1. Mg5In [Amm2], (100) surface, 8.1 Å film: r²SCAN γ_surf 0.73 J/m²
2. YSbS₃ [P2₁/m]: HISS calculated band gap 1.63 eV
3. BaCN₂ [R3̄c], B on the C site, 1 in every 12 substituted: HSE calculated widest gap in the density of states around EF 1.742 eV, calculated highest occupied to lowest unoccupied eigenvalue gap 1.483 eV, net spin magnetisation per cell 1 Bohr magnetons, maximum atom-resolved spin moment 0.273 Bohr magnetons
4. yttrium scandium aluminum oxide (Y₂ScAlO₆) [R3̄], (112̄0) slab, slab thickness = 8.2 Å: HSE calculated band gap 5.11 eV
5. Ba₄SbTe₂Br [I4/mmm]: SCAN (remark: doubtful) electron band mass 0.38 m0
6. InAl₃P₂Sb₂ [Cmm2]: MACE-MPA-0 (machine-learned potential) modulus of rigidity (Hill average) 29.72 GPa, polycrystalline Young's modulus (Hill) 77.39 GPa, Poisson's ratio from the Hill-averaged bulk and shear moduli 0.302, Vickers hardness (empirical model) 4.488 GPa
7. Ti₄CO₃ [Pm3̄m]: MACE-MPA-0 (machine-learned potential) formation energy per atom -2.19 eV atom⁻¹
8. AuAlS2 [P2/c], (110) surface, 6.3 Å film: r²SCAN calculated Eg^dir 2.645 eV
9. BaNiSe2O8 [R-3], neutral O vacancy (4-fold site), 36-atom cell: HISS calculated widest gap in the density of states around EF 5.241 eV, calculated highest occupied to lowest unoccupied eigenvalue gap 5.241 eV, net spin magnetisation per cell 6 Bohr magnetons, maximum atom-resolved spin moment 1.802 Bohr magnetons
10. Ra2MgF6 [I4/mmm], neutral F vacancy (2-fold site), 45-atom cell, from the pure elements: HSE (remark: doubtful: it includes the strain energy of another functional's geometry) ΔEf 6.78 eV
11. zirconium titanium niobium nitride (ZrTiNb₂N₄) [P3m1], neutral Ti vacancy, 32-atom host supercell: r²SCAN+SOC density of states within about 0.4 eV of the Fermi energy 0.322 states/eV per atom
12. Al₂GeO₅(001) surface [Cmcm], slab thickness = 9.4 Å: SCAN ionization potential 8.55 eV